Calculated properties

| crystal | space group | case | method | remark | result | expt. |
|---|---|---|---|---|---|---|
| CaIrIn4 | Pmma | r2SCAN structure, axes b < c < a | r²SCAN+SOC | - | ρλ along the a axis at constant λ 47.5 ×10⁻¹⁶ Ω m²; (ρ₀λ)_b, constant mean free path 20.8 ×10⁻¹⁶ Ω m²; ρ₀λ product along c (constant mean free path approximation) 38.9 ×10⁻¹⁶ Ω m²; constant-mean-free-path ρλ (harmonic mean over the three principal axes) 31.7 ×10⁻¹⁶ Ω m² | - |
| β-ZrF$_4$(100) decorated with a single ZrF$_4$ unit | - | reaction Zr* + 4 F* + 2 Hacac(g) → ZrF2(acac)2(g) + 2 HF(g) at the added Zr atom (originally bonded to 6 F), in-plane supercell area: 1.54 nm2 | rev-vdW-DF2//r²SCAN+rVV10 | r2SCAN+rVV10 missed its lab check on which materials etch | energy change of the overall reaction per etched atom 1.10 eV | - |
| polar orthorhombic (Pca21) ZrO2 with Sc on 6.25% of the cation sites and compensating vacancies on 1.56% of the O sites | - | (001) film at 0% biaxial strain, one quasi-random Zr30Sc2O63 cell, single domain, axis 1 the long one and 3 along the polarization as counted from fluorite | LDA | not checked against measurements | e$_{33}$ -1.57 C/m2; e$_{31}$ -0.88 C/m2; e$_{32}$ -1.57 C/m2; e$_{15}$ -0.13 C/m2; e$_{24}$ 0.77 C/m2 | - |
| cobalt (01$\bar{1}$6) surface | P6$_3$/mmc | off-cut from (0001), not reconstructed | PBEsol | not checked against measurements | surface energy σ 2.9 J/m^2 | Co (Fm-3m): mean surface energy 2.282 J/m² (high temperature, near melting point) |
| the gas-phase dissociation WOCl4(PMe3) → WCl4(PMe3) + O | - | - | B2GP-PLYP-D3(BJ)//ωB97X-D3(BJ) | not checked against measurements | BDE at 0 K 5.88 eV | - |
| gas-phase reaction Si(iBu)Cl3 → SiHCl3 + Me2C=CH2 | - | - | transition-state theory on ωB97M(2)//PBE0-D3(BJ) | not checked against measurements | log10 of the high-pressure-limit unimolecular rate constant k∞ in s⁻¹ at 200 °C -19.9; log10 of the high-pressure-limit unimolecular rate constant k∞ in s⁻¹ at 300 °C -14.2; log10 of the high-pressure-limit unimolecular rate constant k∞ in s⁻¹ at 400 °C -10.1 | - |
| bare Ru(0001) surface | - | reaction Hf(MeCp)2Me(OMe) → Hf(MeCp)2(OMe)* + Me* (Hf(MeCp)2Me(OMe) = methoxo(methyl)bis(methylcyclopentadienyl)hafnium) at a full inhibitor layer of ethanol (bound by EtOH → C2H5O* + ½ H2; 5.7 per nm²), 1.57 nm² periodic slab model | rev-vdW-DF2//r²SCAN+rVV10 | not checked against measurements; a product has no bond to the surface, and might desorb; the inhibitors move aside, over an unknown barrier | reaction energy before product desorption, relative to the separated reactants 0.69 eV | - |
| amorphous form of InGaZnO$_4$ | - | O atom (bonded to 2 In, 1 Ga and 1 Zn; 3.22 Å from the defect) at interstitial H (charge +1; as a hydroxyl; nearest metals In at 2.6 Å, In at 2.7 Å, Ga at 3.0 Å, Ga at 3.0 Å and Zn at 3.4 Å) | HSE06 on r²SCAN geometries | such values missed their lab check; a learned potential made the glass | ¹⁷O quadrupolar coupling constant C_Q 2.89 MHz | - |
| gas-phase ion-pair formation e⁻ + HfCl4(thf) → HfCl3(thf)⁺ + Cl⁻ + e⁻ | - | thf: tetrahydrofuran | PBE0-D3(BJ)//ωB97X-D3(BJ) | not checked against measurements | thermodynamic energy threshold E$_{thr}$ at 0 K 6.91 eV | - |
| EtCpH adsorbed on Co/Si-terminated CoSi2(110) | - | EtCpH: 1-ethylcyclopentadiene | detailed balance with unit sticking on rev-vdW-DF2 | this method missed its lab check on binding energies | common logarithm of the desorption rate coefficient k$_{des}$ in s⁻¹ at 200 °C 3.3; common logarithm of the desorption rate coefficient k$_{des}$ in s⁻¹ at 300 °C 6.2; common logarithm of the desorption rate coefficient k$_{des}$ in s⁻¹ at 400 °C 8.2 | - |
| amorphous InGaZnO_x (In/Ga/Zn molar ratio 1/3/6) | - | O atom (of a hydroxyl; neighbours Zn at 2.08 Å (which has 5 O), Zn at 2.15 Å (5 O), In at 2.32 Å (6 O); H at 0.966 Å; 0.97 Å from the defect) at interstitial H (charge +1; as a hydroxyl; nearest metals Zn at 2.5 Å, Zn at 2.5 Å, Zn at 2.5 Å, In at 2.6 Å and Zn at 3.1 Å) | HSE06 on r²SCAN geometries | such values missed their lab check; a learned potential made the glass | ¹⁷O quadrupolar coupling constant C_Q -5.89 MHz; electric-field-gradient (EFG) asymmetry η 0.61 | - |
| amorphous ternary oxide containing indium and zinc in a mole ratio of 1 to 3 | - | In atom (bonded to 6 O; 3.82 Å from the defect) at an O vacancy (charge +2; the missing O was bonded to 1 In and 4 Zn; nearest metals Zn at 2.0 Å, Zn at 2.0 Å, In at 2.3 Å, Zn at 2.8 Å and Zn at 2.9 Å) | r2SCAN | not checked against measurements; a learned potential made the glass; without the cell's charged background, about 0.2 eV higher per unit of positive charge; with the core hole its sign may differ | initial-state indium 1s core-electron binding energy minus its mean value in the film without defects 0.16 eV; initial-state In 1s core-level binding energy shift relative to the same atom in the defect-free structure 0.38 eV | - |
| the gas-phase reaction ZnCl(OMe) → ZnHCl + HCHO | - | - | CCSD(T)//PBE0-D3(BJ) | not checked against measurements | Δ‡H at 298 K (one step) 153.7 kJ mol⁻¹ | - |
| hydroxylated m-HfO$_2$(001) (7.6 bridging OH nm⁻²) after exchange of 0.9 OH nm⁻² for Br | - | in-plane supercell area: 1.05 nm2 | r²SCAN+rVV10 | from a provisional projection | ⟨ICOHP⟩ of intact Hf–O back bonds, before modification, surface Hf sites taking up 1 added Br -5.05 eV; final-state average ICOHP of the unbroken back bonds to O of surface Hf atoms having 1 added Br neighbours -4.59 eV | - |
| one silver atom incorporated on the tungsten sublattice of tetragonal WSi$_2$ at 1.2 Å below the silicon-terminated (112) face | - | Ag moves off-site on relaxation | rev-vdW-DF2 | - | height of Ag relative to the top atomic plane of the clean surface 0.46 angstrom; Ag displacement from the ideal lattice site 1.71 angstrom; nearest-neighbor Ag–Si distance 2.49 angstrom; q$_{Bader}$(Ag) -0.20 e; largest atomic displacement in the host lattice 0.90 angstrom | - |
| perovskite SrTiO$_3$ with 2 Gd substituting for Sr and 1 Sr vacancy per 4 formula units | - | min-energy config. found, stress = 0, SG Pm, axes a$_{pc}$ ≤ b$_{pc}$ ≤ c$_{pc}$ | PBEsol on r²SCAN+rVV10 geometries | not checked against measurements | average Born effective charge of Ti along the a axis 6.18 e; average Born effective charge of Ti along the b axis 6.14 e; mean Born effective charge Z*$_{cc}$ of Ti 6.74 e; average Born effective charge of O along the a axis -2.93 e; average Born effective charge of O along the b axis -2.94 e; mean Born effective charge Z*$_{cc}$ of O -3.08 e | - |
| interstitial Mo in amorphous La$_2$O$_3$ | - | q = +1, midgap Fermi level, mean over the most stable site in each supercell | PBEsol on r²SCAN geometries | not checked against measurements; a learned potential made the glass; charge or spin leaves the guest in some cells; the glass settled further in some cells; this method may prefer other sites | formation energy in the Mo-rich limit (bulk Mo reference) 2.88 eV; solution energy (atomic Mo reference) -4.23 eV | - |
| the gas-phase reaction GeMe3(CH2tBu) → GeMe3 + CH2tBu | - | - | a collision-limit estimate on r²SCAN-D4//PBE0-D3(BJ) | not checked against measurements | upper-limit estimate of log10(k$_∞$ / s⁻¹) at T = 200 °C -12.1; upper-limit estimate of log10(k$_∞$ / s⁻¹) at T = 300 °C -6.4; upper-limit estimate of log10(k$_∞$ / s⁻¹) at T = 400 °C -2.5 | - |
| bulk La$_2$O$_3$ crystal | P-3m1 | etch reaction 1/2 La2O3(s) + 3 CH3OH(g) → La(OCH3)3(g) + 1.5 H2O(g) | RPBE//r²SCAN+rVV10 | only r2SCAN+rVV10 has a lab check's verdict | energy change of the overall reaction per etched atom 1.13 eV | - |
| titanium mononitride | Fm$\bar{3}$m | random substitution of titanium by silicon, defect-to-lattice-site ratio 2.9:100, corresponding to 6% of the titanium positions | PBEsol | - | Fermi-level DOS per atom 0.39 states/(eV atom) | - |
| amorphous InGaZnO_x (In/Ga/Zn molar ratio 1/3/2) | - | O atom (bonded to 2 Ga and 2 Zn; 2.23 Å from the defect) at an O vacancy holding one H (charge -1; as H on metal; the missing O was bonded to 1 Ga and 3 Zn; nearest metals Ga at 1.6 Å, Zn at 1.6 Å, Ga at 2.0 Å, Ga at 3.2 Å and Ga at 3.3 Å) | HSE06 on r²SCAN geometries | such values missed their lab check; a learned potential made the glass; it may ionize in a larger cell; metals trap two of the electrons, and in HSE06 such forms are almost never as stable as charge +1 | ¹⁷O quadrupolar coupling constant C_Q 3.59 MHz | - |
| [W(cyclo-CCHCHCHCHCH)(C$_6$H$_6$)] adsorbed on the (110) surface of tungsten | - | - | rev-vdW-DF2 | - | net atoms-in-molecules (AIM) charge of the adsorbate -1.99 e; work function change upon adsorption at one adsorbate per 1.78 nm² -0.95 eV; wavenumber of the stiffest harmonic adsorbate mode 3071 1/cm | - |
| hydroxylated alpha-Al$_2$O$_3$ (0001) carrying 15.3 × 10¹⁴ bridging OH/cm² | - | cell's unreacted O-H bonds (18, held in place) around the step O-H* + SiH2Cl2 → O-SiH2Cl* + HCl, slab model with a cell area of 1.4 nm² | PBEsol Born charges | not checked against measurements; the product may have lower forms; rough, from few k-points | total IR intensity of their stretching modes after the reaction step (electric field normal to the surface) 105 km/mol | - |
| amorphous SiO$_2$ with 4.1 OH/nm² | - | (1,3-cyclohexadiene)(p-cymene)ruthenium adsorbed on a full inhibitor layer of bis(dimethylamino)dimethylsilane (bound by SiMe2(NMe2)2 + H* → SiC4H12N* + C2H7N; 2.1 per nm²), 1.45 nm² periodic slab model | transition-state theory on rev-vdW-DF2//r²SCAN+rVV10 | not checked against measurements; one patch of a glass that a learned potential made; the slab has a lower form; with estimated vibrations | Arrhenius activation energy for molecular desorption (250 °C) 0.62 eV; log10 of the molecular desorption rate constant in s⁻¹ at 150 °C 11.5; log10 of the molecular desorption rate constant in s⁻¹ at 250 °C 13.0 | - |
| SiC (4H polytype, (0001) surface, one H bound to each top Si) | - | reaction Si-H* + MoOCl4 → Si-Cl* + MoHOCl3, in-plane cell area 0.98 nm², pressure of the gas 10 Pa | transition-state theory on optB88-vdW//r²SCAN+rVV10 | r2SCAN+rVV10 missed its lab check on sticking probabilities; an electron probably moves on adsorption; on the hexagonally stacked one of this polytype's two terraces; with estimated vibrations | base-10 logarithm of the per-site net rate in s⁻¹ at 150 °C, assuming no competing reactions -16.5; base-10 logarithm of the per-site net rate in s⁻¹ at 250 °C, assuming no competing reactions -13.4; base-10 logarithm of the per-site net rate in s⁻¹ at 350 °C, assuming no competing reactions -11.3; base-10 logarithm of the per-site net rate in s⁻¹ at 450 °C, assuming no competing reactions -9.8 | - |
| freestanding (100)-oriented antipolar Pbca ZrO$_2$ thin film with a thickness of 6 cation layers | - | hkl in the 10.1 × 5.3 × 5.1 Å cell setting, 4 H$_2$O/27 Å² adsorbed on each face | HSE06 on r²SCAN+rVV10 geometries | not checked against measurements; some molecules are loosely bound and turn easily; sensitive to the arrangement of H | size of the vacuum-level shift from one face to the other 0.01 eV; IE shift vs. bare film (from bulk E$_v$, avg. of both faces) 0.25 eV | - |
| one Pb atom on free-standing graphene with a 21.8° tilt boundary of pentagons and heptagons | - | where it lands, in a periodic sheet of 96 atoms | r²SCAN+rVV10 | - | φ on the metal-atom side 3.91 eV | - |
| SiO$_2$-covered Si(111) | - | Si atom (bonded to 1 O at 1.62 Å, 1 H at 1.65 Å and 2 Si at 2.31 to 2.32 Å; bonded to the added H; 0.6 Å into the Si from the interface) at interstitial H (charge +1; 0.7 Å into the Si from the interface) in a stack | HSE06 ΔSCF | atoms' shifts narrowly missed their lab check; one small model of the interface; the frozen core made Si's shifts 12% too large in test molecules | defect-induced shift in the Si 2p binding energy of the same atom 1.17 eV | - |
| suspended 4-cation-layer-thick TiO$_2$ membrane cut parallel to the (101) plane of anatase (I41/amd) | - | 2 by 1 cell, each surface having taken up 5 H$_2$O for every 39 Å² | r²SCAN+rVV10 | not checked against measurements; these methods wrongly put other TiO2 phases below rutile | excess energy over bulk rutile (space group P42/mnm) and isolated H$_2$O at 0 K -311.2 meV per cation; bulk energy of the corresponding polymorph with respect to rutile (P42/mnm) -4.3 meV per cation | - |
| bare (001) surface of C54-TiSi$_2$ | - | surface Si atom (bonded to Si and 2 Ti, and to F and Mo of the adsorbate; 0.6 Å above the adsorbate-free surface's top heavy atom) beside intact adsorbed MoF6, coverage 0.64 × 10¹⁴ cm⁻² | r²SCAN ΔSCF on r²SCAN+rVV10 geometries | its lab check passed, but had no case like this; the thin slab distorts; the surface is metastable, as it has a lower form; partly dissociated, with a bond stretched by over 18%; at best metastable, as a reacted form is lower; a bond of the surface opens | Si 2p3/2 core-electron binding energy (CEBE) from E$_F$ on a scale anchored to one measured line 99.87 eV; Si 2p3/2 chemical shift referenced to the substrate's own Si 2p3/2 line 0.90 eV; initial-state Si 2p3/2 chemical shift referenced to the substrate signal 0.76 eV; final-state relaxation term in BE(Si 2p3/2) − BE(substrate Si 2p3/2) 0.14 eV | - |
| unsupported (100) thin film of β-phase (C2/m) Ga$_2$O$_3$ with a thickness of 6 cation layers | - | indexed on a 12.2 × 3.0 × 5.8 Å cell, 2×1 cell, with 2 × (O replaced by NH) on each face per 35 Å² cell | r²SCAN+rVV10 | not checked against measurements; sensitive to the arrangement of H; the k-mesh can miss a band edge | EA (bulk band edge, mean of both faces) 2.88 eV | - |
| reaction Ta(Cp)* → Ta* + (Cp)* on Al-terminated Al3Ta(110) | - | - | r²SCAN+rVV10//rev-vdW-DF2 | this method puts whole depositions too far uphill | ΔE$_r$ (each adsorbed species calculated separately) 2.49 eV | - |